Q: What does r2SCAN+rVV10 with HSE06 band edges give for the Pnma Pt2Ge3(100)/P-3m1 SrMg2N2(0001) interface (remark: this method failed a lab check: a barrier's change between two metals on one substrate)?
A: The electron barrier is 1.88 eV and the hole barrier is 1.06 eV.

Q: What does r2SCAN+rVV10 with HSE06 band edges give for CdBr2 on HfSeS (remark: this method failed a lab check: barrier for holes)?
A: The hole barrier from the lower sheet into the upper is 1.76 eV.

Q: What does r2SCAN+rVV10 with HSE06 band edges give for P-3m1 HfS2(0001) deposited on 6H SiC(0001)B?
A: The valence offset (film less substrate) is -0.689 eV and the conduction offset (film less substrate) is -1.76 eV.

Task: estimate the r2SCAN+rVV10 with HSE06 band edges result for Pmn21 AgCd2GaS4(110) deposited on P63mc ZnO(0001)A, fit 2.
Answer: valence offset (film less substrate) 0.887 eV and conduction offset (film less substrate) 0.592 eV

Q: What does a dielectric-dependent hybrid + SOC give for the β-AlxIn1−xGaO3 (x = 0.5)/β-Al0.5In0.25Ga1.25O3 heterojunction, (001) orientation, at the in-plane lattice constant of β-Ga2O3 (remark: this method failed a lab check: barrier for holes)?
A: The hole barrier from the first layer into the second is 0.138 eV.

Task: estimate the r2SCAN+rVV10 result for an I4/mmm TaNi2(112)/P-6m2 WC(10-10) junction.
Answer: work of separation 5.35 J/m², shortest distance across 1.93 Å and contact potential -1.01 eV

Q: What does r2SCAN+rVV10 with HSE06 band edges give for P-3m1 Sm2O2S(0001) on Fd-3m Si(111), fit 2 (remark: 4f levels left out)?
A: The valence offset (film less substrate) is -2.69 eV and the conduction offset (film less substrate) is 0.123 eV.

Q: What does r2SCAN+rVV10 give for P63/mmc Nb4AlC3(0001) on P212121 BaGeO3(001)?
A: The shortest distance across is 1.85 Å and the interface dipole is 2.80 eV.

Q: What does r2SCAN+rVV10 give for a F-43m BAs(110)/I-42d CuAlS2(101) junction?
A: The work of separation is 0.772 J/m², the shortest distance across is 1.90 Å and the interface dipole is -0.0913 eV.

Q: What does r2SCAN+rVV10 give for an Imm2 Cu2SnTe3(010)/P-4m2 AlInP2(001) [zincblende (100)] junction?
A: The shortest distance across is 2.23 Å and the interface dipole is -0.218 eV.

Q: What does r2SCAN+rVV10 give for P4/mmm TaRu(101) on Cmcm SrSn(010)?
A: The work of separation is 1.99 J/m², the shortest distance across is 2.87 Å and the contact potential is 2.61 eV.

Q: What does r2SCAN+rVV10 give for BL WSSe (remark: this method failed a lab check: work of separation)?
A: The work of separation is 0.356 J/m².

Q: What does r2SCAN+rVV10 give for Fm-3m Ni(110) on R-3m B(11-20), fit 3 (remark: this method failed a lab check: work of separation)?
A: The work of separation is 3.69 J/m².

Task: estimate the r2SCAN+rVV10 result for a Fm-3m MgO(100)/F-43m InP(100) junction.
Answer: work of separation 0.694 J/m², shortest distance across 2.28 Å and interface dipole -1.21 eV

Task: estimate the r2SCAN+rVV10 with HSE06 band edges result for I-42d AgGaSe2(101) deposited on I-42d CuInSe2(101).
Answer: valence offset (film less substrate) -0.325 eV and conduction offset (film less substrate) 0.322 eV

Task: estimate the r2SCAN+rVV10 result for lanthanum indium telluride (La3InTe2) (space group Immm, No. 71).
Answer: bulk modulus 54 GPa

Q: What does r2SCAN give for the Au–CdTe(110) interface?
A: The interface energy is 0.656 J/m².

Q: What does r2SCAN+rVV10 give for a P6/mmm YSi2(10-10)/P42/nmc ZrO2(100) junction, fit 3 (remark: this method failed a lab check: work of separation)?
A: The work of separation is 1.11 J/m².

Task: estimate the r2SCAN+rVV10 result for an I4/mmm Ca4P2O(001)/P42/mnm TiO2(100) junction.
Answer: work of separation 0.995 J/m², shortest distance across 2.22 Å and interface dipole -1.73 eV

Q: What does HSE06 + SOC give for the Hg0.25Mg0.75S0.875Te0.125/GaAs0.3125P0.0625Sb0.625 heterojunction, (110) orientation, at the in-plane lattice constant of InP?
A: The hole barrier from the first layer into the second is -1.62 eV, the calculated first layer's gap is 2.18 eV and the calculated second layer's gap is 0.682 eV.

Q: What does r2SCAN+rVV10 with HSE06 band edges give for the In(001)/monolayer SnSe2 contact (remark: this method failed a lab check: a barrier's change between two contacts, against spectra)?
A: The electron barrier is 0.0775 eV and the hole barrier is 1.36 eV.

Q: What does r2SCAN+rVV10 with HSE06 band edges give for Pnma YF3(111) deposited on Immm LiC(101)?
A: The valence offset (film less substrate) is -3.41 eV and the conduction offset (film less substrate) is 2.26 eV.

Task: estimate the r2SCAN+rVV10 result for a Pm-3m Ca3PN(110)/F-43m InP(110) junction.
Answer: work of separation 0.874 J/m², shortest distance across 2.17 Å and interface dipole -2.51 eV

Q: What does r2SCAN+rVV10 give for a P4/mmm CoPt(101)/P-3m1 CaMg2Bi2(0001) junction (remark: this method failed a lab check: work of separation)?
A: The work of separation is 1.84 J/m².